DFT results

Sn$_5$PoTe$_4$ [I4/m, no. 87], (0 0 1) face; r2SCAN+rVV10; surface energy per unit area 0.30 J/m²